With PBE, we obtain for a two-dimensional (2D) nanosheet of B4PN3 an ionization potential of 5.25 eV.
With r²SCAN+rVV10, we obtain for As substituting for S (site 2 of 3) in Sn4S3Se4Te in P3m1 (11.1% As) a density of states within about 0.4 eV of the Fermi level of 0.245 states/eV per atom.
With optB86b-vdW, we obtain for a neutral Hg monovacancy (site 1 of 3) in Zn2Hg3CdTe6 in P3m1, no. 156 (36-atom cell, chemical potentials of the pure elements) (remark: doubtful: it includes the strain energy of another functional's geometry) a formation energy of 0.85 eV.
With HSE06, we obtain for the (11-20) face of B2NP in R3m, no. 160 (8.7 Å thick layer) an electron affinity of 4.15 eV.
Calculations on β-GaAlO3 with PBEsol yield a density of 4.858 g/cm³, a mean distance to the nearest neighbour of 1.847 Å, a lattice constant a of 12.02 Å, a lattice constant b of 2.963 Å, a lattice constant c of 5.728 Å and a β of the conventional cell of 104.2 °.
With PBE, we obtain for the (11-20) face of ZnLi2 in R3m, no. 160 (10.0 Å thick layer) a density of states within about 0.2 eV of the Fermi level of 0.391 states/eV per atom.
Calculations on the (0 1 0) face of Ni3FeB4 in Amm2, no. 38 (7.1 Å thick layer) with PBEsol yield a density of states within about 0.2 eV of the Fermi level of 0.439 states/eV per atom, a spin polarisation near the Fermi level of -7.47 % and a largest spin moment on one atom of 1.560 μB.
With PBE, we obtain for MoTaN2 in P63/mmc, no. 194 a lattice constant a of 2.911 Å, a lattice constant c of 11.50 Å, a density of 12.01 g/cm³, a mean distance to the nearest neighbour of 2.205 Å and a shortest distance between two atoms of 2.199 Å.